{"formula": "amorphous gallium-zinc oxide (5:1 Ga:Zn)", "case": "O atom (bonded to 2 Ga and 1 Zn; 3.14 Å from the defect) at an O vacancy holding one H (charge +1; as H on metal; the missing O was bonded to 3 Ga; nearest metals Ga at 1.8 Å, Ga at 1.8 Å, Ga at 2.0 Å, Zn at 2.9 Å and Ga at 3.0 Å)", "xc": "HSE06 on r²SCAN geometries", "remark": "such values missed their lab check; a learned potential made the glass", "electric quadrupole coupling constant C_Q of the O-17 nucleus [MHz]": 5.98}
{"formula": "amorphous gallium-zinc oxide (1:1 Ga:Zn)", "case": "O atom (bonded to 1 Ga and 3 Zn at 1.90 to 2.03 Å), defect-free, melt-quenched sample 3", "xc": "DFT (r2SCAN)", "remark": "such values missed their lab check; a learned potential made the glass", "electric quadrupole coupling constant C_Q of the O-17 nucleus [MHz]": 2.98, "asymmetry parameter η of the electric field gradient tensor": 0.32}
{"formula": "amorphous In-Ga-Zn oxide (In:Ga:Zn = 1:4:1)", "case": "O atom (bonded to 3 Ga; to 1 In and 2 Ga without the defect; 2.43 Å from the defect) at interstitial H (charge -1; as a hydroxyl; nearest metals Ga at 2.4 Å, Ga at 2.7 Å, In at 2.8 Å, In at 3.0 Å and Ga at 3.1 Å)", "xc": "DFT (r2SCAN)", "remark": "such values missed their lab check; a learned potential made the glass; metals trap two of the electrons, and in HSE06 such forms are almost never as stable as charge +1", "electric quadrupole coupling constant C_Q of the O-17 nucleus [MHz]": 2.45, "asymmetry parameter η of the electric field gradient tensor": 0.52}
{"formula": "amorphous indium gallium zinc oxide with an atomic ratio of In:Ga:Zn = 1:2:1", "case": "O atom (bonded to 2 In and 1 Ga at 1.85 to 2.18 Å), defect-free, melt-quenched sample 5", "xc": "HSE06 on r²SCAN geometries", "remark": "such values missed their lab check; a learned potential made the glass", "electric quadrupole coupling constant C_Q of the O-17 nucleus [MHz]": 2.84}
{"formula": "amorphous indium-zinc oxide (5:1 In:Zn)", "case": "O atom (bonded to 4 In at 2.20 to 2.25 Å), defect-free, melt-quenched sample 3", "xc": "HSE06 on r²SCAN geometries", "remark": "such values missed their lab check; a learned potential made the glass", "electric quadrupole coupling constant C_Q of the O-17 nucleus [MHz]": -2.59}
{"formula": "amorphous indium gallium zinc oxide with an atomic ratio of In:Ga:Zn = 3:2:1", "case": "O atom (bonded to 3 In at 2.05 to 2.28 Å), defect-free, melt-quenched sample 5", "xc": "HSE06 on r²SCAN geometries", "remark": "such values missed their lab check; a learned potential made the glass", "electric quadrupole coupling constant C_Q of the O-17 nucleus [MHz]": 5.24}
{"formula": "amorphous In-Ga oxide (In:Ga = 3:1)", "case": "O atom (bonded to 3 In and 1 Ga; 3.74 Å from the defect) at interstitial H (charge -1; as a hydroxyl; nearest metals In at 2.6 Å, In at 2.6 Å, In at 3.0 Å, In at 3.0 Å and Ga at 3.2 Å)", "xc": "HSE06 on r²SCAN geometries", "remark": "such values missed their lab check; a learned potential made the glass; it may ionize in a larger cell; metals trap two of the electrons, and in HSE06 such forms are almost never as stable as charge +1; includes a lasting rearrangement of the glass", "electric quadrupole coupling constant C_Q of the O-17 nucleus [MHz]": -2.88}
{"formula": "amorphous indium gallium zinc oxide with an atomic ratio of In:Ga:Zn = 2:1:3", "case": "O atom (bonded to 3 In; 3.41 Å from the defect) at an O vacancy holding one H (charge -1; as H on metal; the missing O was bonded to 2 In and 2 Zn; nearest metals Zn at 1.8 Å, Zn at 1.9 Å, In at 2.4 Å, In at 3.1 Å and Zn at 3.5 Å)", "xc": "LAK on r²SCAN geometries", "remark": "such values missed their lab check; a learned potential made the glass; the structure isn't a minimum in HSE06; it may ionize in a larger cell; metals trap two of the electrons, and in HSE06 such forms are almost never as stable as charge +1", "electric quadrupole coupling constant C_Q of the O-17 nucleus [MHz]": 4.13}
{"formula": "amorphous indium-zinc oxide (2:1 In:Zn)", "case": "O atom (bonded to 3 In and 1 Zn; to 4 In and 1 Zn without the defect; 2.49 Å from the defect) at an O vacancy (charge +2; the missing O was bonded to 3 In and 1 Zn; nearest metals In at 2.0 Å, Zn at 2.4 Å, In at 2.5 Å, In at 2.6 Å and Zn at 3.2 Å)", "xc": "HSE06 on r²SCAN geometries", "remark": "such values missed their lab check; a learned potential made the glass", "electric quadrupole coupling constant C_Q of the O-17 nucleus [MHz]": -2.00}
{"formula": "amorphous indium gallium zinc oxide with an atomic ratio of In:Ga:Zn = 2:1:2", "case": "O atom (bonded to 2 In and 1 Ga; to 1 In, 1 Ga and 1 Zn without the defect; 1.88 Å from the defect) at an O vacancy (charge +2; the missing O was bonded to 2 In and 1 Ga; nearest metals Ga at 2.0 Å, In at 2.2 Å, In at 2.5 Å, Ga at 3.3 Å and Zn at 3.6 Å)", "xc": "HSE06 on r²SCAN geometries", "remark": "such values missed their lab check; a learned potential made the glass; includes a lasting rearrangement of the glass", "electric quadrupole coupling constant C_Q of the O-17 nucleus [MHz]": 5.42}
{"formula": "In2O3 with an amorphous structure", "case": "O atom (bonded to 4 In at 2.13 to 2.28 Å) (the lower in coupling of 2 such), defect-free, melt-quenched sample 7", "xc": "DFT (r2SCAN)", "remark": "such values missed their lab check; a learned potential made the glass", "electric quadrupole coupling constant C_Q of the O-17 nucleus [MHz]": -2.29, "asymmetry parameter η of the electric field gradient tensor": 0.39}
{"formula": "amorphous In-Ga oxide (In:Ga = 1:2)", "case": "O atom (bonded to 3 Ga; to 1 In and 2 Ga without the defect; 3.43 Å from the defect) at an O vacancy (charge +2; the missing O was bonded to 3 Ga; nearest metals Ga at 2.0 Å, Ga at 2.1 Å, Ga at 2.2 Å, In at 3.2 Å and Ga at 3.7 Å)", "xc": "HSE06 on r²SCAN geometries", "remark": "such values missed their lab check; a learned potential made the glass; includes a lasting rearrangement of the glass", "electric quadrupole coupling constant C_Q of the O-17 nucleus [MHz]": 4.85}